| formula | symmetry | system | theory | remark | result |
|---|---|---|---|---|---|
| SmCu(CN₂)₂ | Pbcn | - | r²SCAN | - | cell volume per atom 15.1 Å³/atom |
| ordered LiBaSr₀.₅Ca₀.₅SiN₃ | Cc | - | r²SCAN | - | formation enthalpy -1.09 eV atom⁻¹ |
| Cd₂ZnSe₃ | Cc | arsenic atom occupying a selenium lattice site | r²SCAN, against HSE06's band edges | - | defect acceptor level above the valence band edge 0.70 eV; energy separation between the deepest defect level and the nearest band edge 0.70 eV |
| TmMgScCS₂ | P3m1 | (011̄2) facet, against: TiO2 | r²SCAN | 4f levels left out | depth of the valence band maximum below the vacuum level in semilocal DFT 4.31 eV; electron affinity (semilocal DFT) 3.55 eV |
| Rb₈CrMo₇Sb₈O₄₈ | Cm | - | r²SCAN | - | formation enthalpy -1.93 eV atom⁻¹ |
| Fe₂SnSe₅ | P1̄ | spin polarization neglected | r²SCAN+rVV10 | - | cell volume per atom 19.0 Å³/atom |
| Li₄MgO₃ | Imm2 | - | HSE06 | - | calculated minimum direct band gap 6.06 eV; crystallographic density Dx 2.21 g/cm³; decomposition energy ΔEd (compound minus competing phases) 63 meV/atom |
| garnet-type Cd₃Ga₂Ge₃O₁₂ | - | - | r²SCAN | - | shear modulus G 71 GPa; Young's modulus of elasticity 184 GPa |
| RbPb₁₂MoS₁₄ | R3̄ | - | r²SCAN+rVV10 | - | cell volume per atom 26.1 Å³/atom |
| Ta₂ReAu₂ | I4/mmm | (103) facet | r²SCAN+rVV10 | - | electron work function 4.33 eV |
| MnCoPt₂ | P2/m | (001) facet, slab: large | the study of adsorption in BEEF-vdW (on RPBE's structures) | - | standard deviation of the oxygen adsorption energy over the BEEF-vdW ensemble 0.22 eV |
| Ba₅P₃ | Cmcm | - | r²SCAN+rVV10 | - | cell volume per atom 47.0 Å³/atom |
| Mn₃Pt₄Al | I4/mmm | - | r²SCAN | - | magnetic moment 0.00 μB/atom |
| La₃IrO₇ | Cmcm | (101) facet | the study of adsorption in HSE06+D4 (starting from r²SCAN's structures) | - | E_ads of CO (HSE06+D4) -2.23 eV |
| Ba4Zn4Ge19 | I-43m | (100) surface | r²SCAN | may be polar | surface energy γ 0.83 J/m² |
| MnV₂Se₃ | P6₃/mmc | - | r²SCAN | - | max. atomic moment 4.33 μ_B; volume magnetization μ0M 0.00 T; energy of the lowest non-ferromagnetic order relative to the ferromagnetic state -175 meV per magnetic atom |
| TaPt₃ | Pmmn | (010) facet | r²SCAN | - | electron work function 5.08 eV |
| Ti3W2PtB8 | Pmmm | - | r²SCAN | - | shear modulus G 173 GPa; Young's modulus of elasticity 433 GPa |
| Co₆InSnC₂ | Fm3̄m | - | r²SCAN | - | cell volume per atom 11.2 Å³/atom |
| Ba₈Bi₄ScGa₃O₂₄ | I4/mmm | - | r²SCAN | - | crystallographic density Dx 7.57 g/cm³; decomposition energy ΔEd (compound minus competing phases) 4 meV/atom; energy of cohesion 4.95 eV atom⁻¹ |
| KTlInAlTe₄ | P4/nbm | - | r²SCAN+rVV10 | - | magnetic moment 0.00 μB/atom |
| LiAl₆Sb₆Br | Pmn2₁ | - | HSE06 | - | calculated minimum direct band gap 1.83 eV |
| ZnMn₁₂Al₇Si₁₁O₄₄(AsO₄) | P1 | - | r²SCAN+U | the magnetic order is undecided | max. atomic moment 4.35 μ_B; volume magnetization μ0M 0.00 T; energy of the lowest non-ferromagnetic order relative to the ferromagnetic state -3.8 meV per magnetic atom |
| Ga₇RhTi₈O₂₈ | P1 | - | HSE06 | - | calculated electronic band gap 2.85 eV |
| Ca₂Gd₄Al₇Si₃O₂₃N | C2 | - | r²SCAN | - | formation enthalpy -3.33 eV atom⁻¹ |
| Li₂Ca₂SiTe | Pmc2₁ | - | G0W0@r²SCAN (with r²SCAN's spin-orbit coupling added) | - | calculated minimum direct band gap (G0W0+SOC) 0.87 eV; lowest direct bandgap relative to the fundamental bandgap (one-shot GW with spin-orbit interaction) 0.00 eV |
| Mg15BeSnSi15As24P8 | P1 | (110) surface | r²SCAN | - | surface energy γ 0.77 J/m² |
| BeAl3SiAs5 | P2 | Ga on Si's site | the study of a defect (r²SCAN, against HSE06's band edges) | - | defect formation energy (DFE) with EF at the center of the band gap, under defect-favoring growth conditions -1.20 eV |
| NaLi₄CuAs₂ | R3m | - | r²SCAN | - | cell volume per atom 14.6 Å³/atom |
| ordered MgTe₀.₂Se₀.₆S₀.₂ | P2₁ | (001) facet | r²SCAN | - | surface energy γ 0.48 J/m² |
| TeSO₆ | P2₁ | - | r²SCAN+D4 | - | formation enthalpy -1.05 eV atom⁻¹ |
| CoScCrO4 | P4122 | (001) surface, slab: large | the study of adsorption in HSE06+D4 (starting from r²SCAN's structures) | - | E_ads of CO (HSE06+D4) -0.80 eV |